Simulation summary

Within DFT-r2SCAN, orthorhombic Co3Pd4Ni (No. 25) (uniaxially strained by +1% along [010], zero transverse strain) is found to have a density of states within about 0.2 eV of the Fermi level of 0.876 states/eV per atom, a spin polarisation near the Fermi level of -71.64 % and a largest spin moment on one atom of 2.179 μB. Within DFT-r2SCAN, tetragonal HgAl2O4 (No. 111) is found to have a calculated smallest direct gap of 2.004 eV.